{"formula": "In5Al3P7As", "sg": "Cm", "case": "-3% biaxial strain in the (001) plane", "xc": "PET-OMAD-S (machine-learned potential)", "total energy per atom referenced to zero strain [meV per atom]": 12.57, "mean biaxial stress (tension positive) [GPa]": -2.942}
{"formula": "trigonal manganese tungsten antimonide (MnWSb2)", "sg": "No. 164", "case": "under 3 GPa pressure", "xc": "MACE-MPA-0 (machine-learned potential)", "atomic volume [Å3/atom]": 20}
{"formula": "orthorhombic titanium iron oxide (TiFeO4)", "sg": "No. 21", "case": "uniaxially strained by -0.75% along [110]", "xc": "GGA-PBEsol", "total magnetic moment per atom [Bohr magnetons per atom]": 0.0}
{"formula": "CoSeO4F", "sg": "C2/c", "xc": "PBE+U", "atomic volume [Å3/atom]": 13}
{"formula": "tetragonal Zn3S2Te", "sg": "No. 119", "xc": "r²SCAN", "remark": "without LO-TO splitting", "ω_max(Γ) [cm^-1]": 306}
{"formula": "Ti2IrNiSi2", "sg": "Pmn21", "xc": "r²SCAN", "atomic volume [Å3/atom]": 14}
{"formula": "monoclinic BiSbTe3", "sg": "No. 5", "xc": "GLLB-SC", "electron effective mass [mₑ]": 0.52}
{"formula": "monoclinic InBPAs", "sg": "No. 6", "xc": "WC", "remark": "doubtful", "average DOS within approximately ±0.2 eV of the Fermi level [states/eV per atom]": 0.053}